Q: What does r2SCAN ΔSCF on r2SCAN+rVV10 geometries give for a surface Co atom (bonded to H and 9 Co, and to B of the adsorbate; level with the adsorbate-free surface's top heavy atom; one of 2 alike) beside reacted B2H6 (split into B2H5 (on Co) and H (on Co)) on Co(0001) (clean surface) (θ = 1.19 nm⁻²) (remark: its lab check passed, but had no case like this; its calibration, in a metal, may not carry over; other products may be lower; about the mean of a spin-split line)?
A: The Co 2p3/2 binding energy (referenced to the Fermi level, calibrated to one measured line) is 778.43 eV.

Task: estimate the RPBE ΔSCF on r2SCAN+rVV10 geometries result for a Co atom (in C4CoO4; bonded to 4 C, and to Si of the surface; Co-C 1.75 to 2.02 Å, Co-surface Si 2.28 Å) of reacted Co2(CO)8 (split into 2 × C4CoO4 (on Co and Si)) on pristine CoSi$_{2}$(111) terminated by a complete Si–Co–Si triple layer (θ = 0.91 nm⁻²) (remark: its lab check passed, but had no case like this; its calibration, in a metal, may not carry over; other products may be lower; less sure for a transition metal in a compound).
Answer: Co 2p3/2 binding energy (referenced to the Fermi level, calibrated to one measured line) 779.70 eV